Simulation summary

According to r²SCAN, an O atom (bonded to 1 In, 1 Ga and 2 Zn; 3.53 Å from the defect) at interstitial H (charge +1; as a hydroxyl; nearest metals In at 2.4 Å, In at 2.6 Å, Zn at 2.8 Å, Zn at 2.8 Å and Ga at 2.8 Å) in non-crystalline InGaZnO$_4$ formed by cooling at 270 kelvin per picosecond (remark: such values missed their lab check; a learned potential made the glass) has a quadrupole coupling C_Q of ¹⁷O of -2.49 MHz and a field-gradient asymmetry η of 0.41. At the ωB97M-V/C-PCM//B3LYP-D4 with no outer waters level, the anation of [Ga(H$_2$O)$_6$]³⁺ by CH$_2$N$_5$⁻ in aqueous medium to yield [Ga(CH$_3$N$_5$)(OH)(H$_2$O)$_4$]²⁺ and H$_2$O (ligand, in any protonation state: 5-aminotetrazolate) (remark: the same calculation in ωB97M-V/SMD missed its lab check) shows a log10 of the binding constant at 25 °C of 24.3. At the LAK on r2SCAN geometries level, an In atom (neighbours O at 2.05, 2.05, 2.10, 2.19 and 2.58 Å; nearest metal Ga at 3.18 Å; 4.23 Å from the defect) at an O vacancy (charge +1; the missing O was bonded to 3 In and 1 Ga; nearest metals In at 1.9 Å, In at 2.1 Å, Ga at 2.4 Å, In at 2.6 Å and In at 3.8 Å) in amorphous InGaO_x (In/Ga = 1/1) (remark: not checked against measurements; a learned potential made the glass; the isotropic part lacks core polarization; this form is never the stable one in HSE06) shows an isotropic ¹¹⁵In hyperfine coupling of 82.0 MHz, a principal ¹¹⁵In hyperfine value (smallest in size) of 76.0 MHz, a principal ¹¹⁵In hyperfine value (middle in size) of 77.0 MHz and a principal ¹¹⁵In hyperfine value (largest in size) of 92.0 MHz. At the rev-vdW-DF2 level, the reaction MoCl* → Mo* + Cl* on Mo/Si-terminated tetragonal MoSi2(110) (remark: this method puts whole depositions too far uphill) shows a reaction energy (each species adsorbed separately) of 0.68 eV. At the r2SCAN+rVV10//rev-vdW-DF2 level, Al(C$_2$H$_5$)$_2$F* → Al(C$_2$H$_5$)F* + C$_2$H$_5$* on Al/Ir-terminated IrAl(110) (remark: the same calculation in rev-vdW-DF2 missed its lab check) shows an activation barrier from the adsorbed reactant of 0.16 eV and an energy of the transition state relative to the gas-phase reactant of -2.47 eV. According to r²SCAN, an O vacancy holding two H in amorphous Ga-Zn oxide (Ga:Zn = 5:1) (mean over sites, Fermi level at the conduction band minimum, against ½O2 and ½H2) (remark: a learned potential made the glass; not checked against measurements) has a formation energy (charge +2) of 3.94 eV and a formation energy (charge 0) of 4.15 eV. According to RPBE on r2SCAN+rVV10 geometries, single In atom on a pristine 2D GaS sheet, one monolayer thick and freestanding (remark: not checked against measurements) has a barrier to pass through the sheet from where it lands of 3.60 eV. According to r2SCAN with semicore states, an O atom (bonded to 3 In at 2.06 to 2.21 Å) in amorphous In2O3 (defect-free, quenched sample 4) (remark: such values missed their lab check; a learned potential made the glass) has a quadrupole coupling C_Q of ¹⁷O of 4.68 MHz. According to HSE06 on r2SCAN geometries, heavily doped InP (F-43m) with 3.12% substitution of In by Cd ([Cd] = 6.1×10²⁰ cm⁻³) (periodic array of neutral dopants, at the undoped r2SCAN+rVV10 lattice, no spin-orbit coupling) (remark: not checked against measurements) has a dopant scattering potential for holes (rms matrix element times cell volume, between states 0.53 Å⁻¹ apart and 0.23 eV from the band edge) of 54 eV Å³. According to r2SCAN + Landauer transport, the CsCl-type NiAl(110) / 3.4 F atoms per nm² / CsCl-type NiAl(110) junction (listed from the bottom up, close-packed rows parallel) (remark: this method missed its lab check on sharp joins of pure metals; an idealized interface) has a specific resistance of 0.772 fΩ m², a mean electron reflection probability of 44.2 % and a Landauer conductance per area of 0.5728 ×10¹⁵ S/m². At the RPBE//r2SCAN+rVV10 level, the reaction SiH3(NiPr2) → SiH2(NiPr2)* + H* (SiH3(NiPr2) = (diisopropylamino)silane) on bare W(110) slab (1.13 nm² cell) (remark: not checked against measurements; other bonds change too) shows a reaction energy (from the separated reactants to the adsorbed products) of -2.33 eV. According to rev-vdW-DF2, single Nb atom on free-standing ML 1H-TaS$_2$ with one empty S column (where it lands) has a Bader charge of Nb of 0.59 e, a Hirshfeld moment of Nb of 0.00 μB, a net spin moment of 0 μB, a shortest Nb-S distance of 2.49 Å and a shortest Nb-Ta distance of 2.52 Å. According to CCSD(T)//ωB97X-D3(BJ), the gas-phase DEA reaction SbF$_2$Br + e⁻ → SbF$_2$⁻ + Br (remark: not checked against measurements) has a thermochemical threshold energy at 0 K of 1.61 eV. According to HSE06-D3(BJ)//r2SCAN+rVV10, the reaction O-H* + Hf(NMe2)4 → O-Hf(NMe2)3* + HNMe2 (Hf(NMe2)4 = tetrakis(dimethylamido)hafnium) at a full inhibitor layer of butylamine (bound by BuNH2 + OH* → C4H10N* + H2O; 4.2 per nm²) on amorphous HfO$_2$ with 6.7 OH per 100 Å² of surface (1.19 nm² cell) (remark: not checked against measurements; a surface atom is drawn up, over an unknown barrier; one patch of a glass that a learned potential made) has a reaction energy (from the separated reactants to the adsorbed products) of 1.22 eV and a reaction energy (from the separated reactants to the separated products) of 1.09 eV. At the HSE level, As$_{Zn}$ in wurtzite zinc oxide (charge +2, spin 1/2, about C3v symmetry, nucleus: Zn with 4 O at 1.94 to 2.16 Å, 3.35 Å from the atom with the most spin, mean of 3 alike) (remark: this charge is never the stable one; the isotropic part lacks core polarization) shows an isotropic ⁶⁷Zn hyperfine coupling a of 2.12 MHz and an axial ⁶⁷Zn hyperfine coupling b (A∥ = a + 2b) of 0.25 MHz. According to ωB97M-V/SMD//B3LYP-D4, the aqueous cleavage of the Si-O bond of SiF3-OSi(OH)3 (a cluster model of SiO2) by HF with H3PO4 (3 further explicit waters, etchant at 1 mol/L, its parts already together, associative path) (remark: this method missed its lab check) has a gas-phase electronic part of the Gibbs energy barrier at 25 °C of -45.4 kJ/mol, a continuum solvation part of the Gibbs energy barrier at 25 °C of 5.5 kJ/mol, a zero-point part of the Gibbs energy barrier at 25 °C of 11.6 kJ/mol, a thermal enthalpy part of the Gibbs energy barrier at 25 °C of -5.0 kJ/mol and an entropic (-TΔS) part of the Gibbs energy barrier at 25 °C of 67.9 kJ/mol.